Computed values

Task: estimate the r²SCAN+D3(BJ) result for Ga substituting for Ta (site 1 of 3) in TaSe2 in P-6m2 (6.25% Ga).
Answer: lattice constant a 3.458 Å, mean distance from the doped site to its 6 nearest neighbours 2.625 Å and change in volume per atom 0.572 %

Task: estimate the r²SCAN result for AuAg2In(100) surface in I-4m2 (8.3 Å film).
Answer: mean distance to the nearest neighbour 2.844 Å, distance between the film's outermost nuclei 6.875 Å and shortest distance between two atoms 2.817 Å